First-principles data

With GGA-PBE, we obtain for GeSi4C5 [Cm] (at 12 GPa) a calculated minimum direct band gap of 1.966 eV.

With r²SCAN, we obtain for ordered Ga0.375Al0.625N [Cm] (remark: doubtful: it includes the strain energy of another functional's geometry) an E_f of -1.23 eV atom⁻¹.

Calculations on PbFeO2 [P4/mmm] with HSEsol yield a net magnetic moment μ of 0.97 μ_B/atom.

Calculations on NiAl2 [C2/m] ((001) plane strained biaxially by -1.5%) with GGA-PBE yield an electronic density of states near the Fermi level (within about 0.2 eV) of 0.335 states/eV per atom.